Calculated properties

Rh₂Sc₃Ge₃ (space group Cmcm) was studied in DFT-r2SCAN, where its interband ε2 (0.5 eV) equals 42, its interband ε2 (0.75 eV) equals 34, its interband ε2 (1 eV) equals 29, its interband ε2 (1.25 eV) equals 24, its interband ε2 (1.5 eV) equals 23 and its interband ε2 (2 eV) equals 17.
CuTi₂B₂ (space group Cmmm) was studied in DFT-r2SCAN, where its quadrupole coupling size (Cu) equals 16.6 MHz, its highest NQR line (Cu) equals 9.04 MHz, its field gradient Vzz (B) equals 0.37 ×10²¹ V/m², its field gradient's asymmetry (B) equals 0.35, its quadrupole coupling size (B) equals 0.363 MHz and its highest NQR line (B) equals 0.185 MHz.